DFT results

hexagonal La6FeSn2 (P-62m, #189) by DFT (r2SCAN) => E_form -0.47 eV/atom